Simulation summary

B3LYP-D4/C-PCM with no outer waters gives aqueous [Cd(C5H7O2)(H2O)5]⁺ (pentagonal bipyramidal, singlet, ligand bound by 2 carbonyl O; ligand, in any protonation state: acetylacetonate) a shortest bond length from Cd to the ligand's carbonyl O of 2.321 Å, a longest bond length from Cd to the ligand's carbonyl O of 2.329 Å, a distance from Cd to the nearest coordinated water oxygen of 2.356 angstrom and a greatest cadmium–oxygen bond length to an aqua ligand of 2.488 angstrom.